GeSiSe glass (atomic ratio Ge:Si:Se = 25:11:64) by r²SCAN+rVV10 (remark: a learned potential made the glass) -> harmonic c_V at 100 K 0.220 kJ/(kg K), harmonic c_V at 150 K 0.269 kJ/(kg K), harmonic c_V at 200 K 0.296 kJ/(kg K), harmonic c_V at 250 K 0.311 kJ/(kg K), harmonic c_V at room temperature 0.321 kJ/(kg K), harmonic c_V at 400 K 0.332 kJ/(kg K)
amorphous Si53Mg31Sr16 oxide by r²SCAN+rVV10 (remark: a learned potential made the glass) -> harmonic c_V at 500 K 0.857 kJ/(kg K), harmonic c_V at 600 K 0.903 kJ/(kg K)
amorphous Cu22.5Nb22.5Ti22.5Zr22.5Co10 by r2SCAN (remark: a learned potential made the glass) -> harmonic c_V at 100 K 0.228 kJ/(kg K), harmonic c_V at 150 K 0.282 kJ/(kg K), harmonic c_V at 200 K 0.307 kJ/(kg K), harmonic c_V at 250 K 0.320 kJ/(kg K), harmonic c_V at room temperature 0.327 kJ/(kg K), harmonic c_V at 400 K 0.334 kJ/(kg K)
GeAsSe glass (atomic ratio Ge:As:Se = 29:38:33) by r²SCAN+rVV10 (remark: a learned potential made the glass) -> harmonic c_V at 100 K 0.220 kJ/(kg K), harmonic c_V at 150 K 0.269 kJ/(kg K), harmonic c_V at 200 K 0.292 kJ/(kg K), harmonic c_V at 250 K 0.305 kJ/(kg K), harmonic c_V at room temperature 0.312 kJ/(kg K), harmonic c_V at 400 K 0.320 kJ/(kg K)
GeTeSe glass (atomic ratio Ge:Te:Se = 8:78:14) by r²SCAN+rVV10 (remark: a learned potential made the glass) -> harmonic c_V at 500 K 0.212 kJ/(kg K), harmonic c_V at 600 K 0.213 kJ/(kg K)
Hf₂₄.₄La₁₆.₂O₃₂.₁N₂₇.₃ glass by r²SCAN+rVV10 (remark: a learned potential made the glass) -> harmonic c_V at 100 K 0.129 kJ/(kg K), harmonic c_V at 150 K 0.180 kJ/(kg K), harmonic c_V at 200 K 0.217 kJ/(kg K), harmonic c_V at 250 K 0.245 kJ/(kg K), harmonic c_V at room temperature 0.265 kJ/(kg K), harmonic c_V at 400 K 0.289 kJ/(kg K)
amorphous Si93Ca7 oxynitride with 51% N by r²SCAN+rVV10 (remark: a learned potential made the glass) -> harmonic c_V at 100 K 0.208 kJ/(kg K), harmonic c_V at 150 K 0.357 kJ/(kg K), harmonic c_V at 200 K 0.491 kJ/(kg K), harmonic c_V at 250 K 0.606 kJ/(kg K), harmonic c_V at room temperature 0.704 kJ/(kg K), harmonic c_V at 400 K 0.852 kJ/(kg K)
Zr₂₄La₅.₅Si₄.₈O₆₅.₈ glass by r²SCAN+rVV10 (remark: a learned potential made the glass) -> harmonic c_V at 100 K 0.181 kJ/(kg K), harmonic c_V at 150 K 0.279 kJ/(kg K), harmonic c_V at 200 K 0.354 kJ/(kg K), harmonic c_V at 250 K 0.409 kJ/(kg K), harmonic c_V at room temperature 0.450 kJ/(kg K), harmonic c_V at 400 K 0.503 kJ/(kg K)